Task: estimate the ωB97X-D3(BJ) result for the gas-phase reaction MoO2Br2 + Si(OH)(OSiH3)3 → MoO2(OH)Br + SiBr(OSiH3)3 (second reactant: a molecular model of a lone silanol; surface modeled: silica).
Answer: change in entropy from reactants to products at 298 K and 1 bar 0.9 J/(mol K)

Q: What does PBE0-D3(BJ) give for the gas-phase reaction La(OMe)3 + NH3 → La(NH2)(OMe)2 + MeOH (remark: not checked against measurements)?
A: The ΔS(298 K, 1 bar) for the reaction is 17 J/(mol K).

Task: estimate the ωB97X-D3(BJ) result for the formation of Al(C2H4)(C2H5)2 and CHF3 from Al(C2H5)3 and CF3 via gas-phase abstraction.
Answer: change in entropy from reactants to products at 298 K and 1 bar -10.0 J/(mol K) and zero-point energy correction to the reaction enthalpy 2.7 kJ/mol

Q: What does ωB97X-D3(BJ) give for SiH2ClNH2 + NH3 → SiH2(NH2)2 + HCl (gas-phase protonolysis)?
A: The change in entropy from reactants to products at 298 K and 1 bar is -3.6 J/(mol K) and the zero-point energy correction to the reaction enthalpy is -8.8 kJ/mol.

Task: estimate the ωB97X-D3(BJ) result for the gas-phase protolysis Rh(EtCp)(cod) + CH3OH → Rh(CH3O)(cod) + EtCpH (EtCpH: 1-ethylcyclopentadiene, cod: 1,5-cyclooctadiene).
Answer: change in entropy from reactants to products at 298 K and 1 bar 27.4 J/(mol K) and zero-point energy correction to the reaction enthalpy -6.1 kJ/mol

Q: What does ωB97X-D3(BJ) give for the silyl-transfer reaction MoO2I2 + Si2Cl6 → MoO2(SiCl3)I + SiCl3I in the gas phase (remark: a species has a lower, rearranged form)?
A: The change in entropy from reactants to products at 298 K and 1 bar is 15.9 J/(mol K) and the zero-point energy correction to the reaction enthalpy is -1.1 kJ/mol.

Q: What does PBE0-D3(BJ) give for the gas-phase reaction Rh(Me-amd)3 + NH3 → Rh(NH2)(Me-amd)2 + HMe-amd (Me-amd: N,N'-dimethylacetamidinato) (remark: not checked against measurements)?
A: The ΔS(298 K, 1 bar) for the reaction is 38 J/(mol K).

Task: estimate the ωB97X-D3(BJ) result for the gas-phase ligand exchange WH2Cp2 + Al(C2H5)3 → WH(C2H5)Cp2 + AlH(C2H5)2.
Answer: change in entropy from reactants to products at 298 K and 1 bar -5.7 J/(mol K) and zero-point energy correction to the reaction enthalpy 1.3 kJ/mol

Q: What does ωB97X-D3(BJ) give for the gas-phase ligand-exchange reaction MoHCl3 + AlH3 → MoH2Cl2 + AlH2Cl?
A: The change in entropy from reactants to products at 298 K and 1 bar is 20.2 J/(mol K) and the zero-point energy correction to the reaction enthalpy is 1.5 kJ/mol.

Q: What does ωB97X-D3(BJ) give for the gas-phase ligand-exchange reaction TiH2Br2 + AlH3 → TiH3Br + AlH2Br?
A: The change in entropy from reactants to products at 298 K and 1 bar is 10.2 J/(mol K) and the zero-point energy correction to the reaction enthalpy is 0.2 kJ/mol.

Task: estimate the PBE0-D3(BJ) result for the gas-phase reaction Ti(C5Me5)(OMe)3 → Ti(OMe)3 + C5Me5 (remark: not checked against measurements).
Answer: ΔS(298 K, 1 bar) for the reaction 230 J/(mol K)

Q: What does PBE0-D3(BJ) give for the gas-phase reaction In(Me-amd)3 + H2O → In(OH)(Me-amd)2 + HMe-amd (Me-amd: N,N'-dimethylacetamidinato) (remark: not checked against measurements)?
A: The ΔS(298 K, 1 bar) for the reaction is 53 J/(mol K).

Q: What does ωB97X-D3(BJ) give for Ga(OH)2F + H2O → Ga(OH)3 + HF (gas-phase protonolysis)?
A: The change in entropy from reactants to products at 298 K and 1 bar is -12.4 J/(mol K) and the zero-point energy correction to the reaction enthalpy is -1.1 kJ/mol.

Task: estimate the ωB97X-D3(BJ) result for the silyl-transfer reaction Ta(CH3)3Cl2 + Si2H6 → Ta(SiH3)(CH3)2Cl2 + SiH3CH3 in the gas phase.
Answer: change in entropy from reactants to products at 298 K and 1 bar 9.5 J/(mol K) and zero-point energy correction to the reaction enthalpy 2.7 kJ/mol

Q: What does ωB97X-D3(BJ) give for the gas-phase protolysis RuHCl3 + H2 → RuH2Cl2 + HCl (remark: a ground state's spin is unsure)?
A: The change in entropy from reactants to products at 298 K and 1 bar is 37.5 J/(mol K) and the zero-point energy correction to the reaction enthalpy is 5.0 kJ/mol.

Q: What does ωB97X-D3(BJ) give for the gas-phase ligand exchange ZrF4 + Al(N(CH3)2)3 → Zr(N(CH3)2)F3 + Al(N(CH3)2)2F?
A: The change in entropy from reactants to products at 298 K and 1 bar is 42.1 J/(mol K) and the zero-point energy correction to the reaction enthalpy is -0.6 kJ/mol.